Computed values

Task: estimate the r²SCAN result for GaZr6N4 [Cmcm, orthorhombic].
Answer: 4s orbital population per Ga atom (occupied states) 1.1, centroid of the occupied Ga 4s PDOS (EF = 0) -7.04 eV, 4p orbital population per Ga atom (occupied states) 2.4, centroid of the occupied Ga 4p PDOS (EF = 0) -2.46 eV, 4d orbital population per Zr atom (occupied states) 2.7 and centroid of the occupied Zr 4d PDOS (EF = 0) -3.20 eV

Q: What does r²SCAN give for KHTeO3 [P-1]?
A: The 5p orbital population per Te atom (occupied states) is 2.0, the VBM-referenced center of mass of the occupied Te 5p partial DOS is -3.94 eV, the 2p orbital population per O atom (occupied states) is 5.1 and the VBM-referenced center of mass of the occupied O 2p partial DOS is -2.44 eV.

Q: What does r2SCAN+rVV10 give for C12H18AgN5O3S [Pmn21, orthorhombic]?
A: The 4d orbital population per Ag atom (occupied states) is 9.9, the VBM-referenced center of mass of the occupied Ag 4d partial DOS is -2.22 eV, the 2p orbital population per C atom (occupied states) is 2.7, the VBM-referenced center of mass of the occupied C 2p partial DOS is -5.73 eV, the 2p orbital population per O atom (occupied states) is 4.9 and the VBM-referenced center of mass of the occupied O 2p partial DOS is -3.95 eV.

Q: What does r²SCAN give for Ag3Sn2Si3P6 [I-43m, cubic]?
A: The 4d orbital population per Ag atom (occupied states) is 9.8, the VBM-referenced center of mass of the occupied Ag 4d partial DOS is -5.17 eV, the 5s orbital population per Sn atom (occupied states) is 1.6, the VBM-referenced center of mass of the occupied Sn 5s partial DOS is -7.18 eV, the 5p orbital population per Sn atom (occupied states) is 2.3 and the VBM-referenced center of mass of the occupied Sn 5p partial DOS is -4.31 eV.

Q: What does r2SCAN+rVV10 give for Tl3Y2ScTe6 [C2/m, monoclinic]?
A: The 5s orbital population per Te atom (occupied states) is 1.7, the VBM-referenced center of mass of the occupied Te 5s partial DOS is -11.42 eV, the 5p orbital population per Te atom (occupied states) is 4.6 and the VBM-referenced center of mass of the occupied Te 5p partial DOS is -2.89 eV.

Q: What does r²SCAN give for K2Tl2PtO6 [C2/m, monoclinic]?
A: The 5d orbital population per Pt atom (occupied states) is 7.6, the VBM-referenced center of mass of the occupied Pt 5d partial DOS is -3.49 eV, the 2p orbital population per O atom (occupied states) is 4.9 and the VBM-referenced center of mass of the occupied O 2p partial DOS is -2.73 eV.

Task: estimate the r²SCAN result for zinc selenite [Pnma, orthorhombic].
Answer: 3d orbital population per Zn atom (occupied states) 10, VBM-referenced center of mass of the occupied Zn 3d partial DOS -4.66 eV, 4p orbital population per Se atom (occupied states) 2.1, VBM-referenced center of mass of the occupied Se 4p partial DOS -4.99 eV, 2p orbital population per O atom (occupied states) 5.0 and VBM-referenced center of mass of the occupied O 2p partial DOS -3.13 eV

Task: estimate the r2SCAN+rVV10 result for C11H14N2O5 [P-1].
Answer: 2p orbital population per C atom (occupied states) 2.7, VBM-referenced center of mass of the occupied C 2p partial DOS -4.85 eV, 1s orbital population per H atom (occupied states) 0.7, VBM-referenced center of mass of the occupied H 1s partial DOS -4.99 eV, 2p orbital population per O atom (occupied states) 4.4 and VBM-referenced center of mass of the occupied O 2p partial DOS -3.75 eV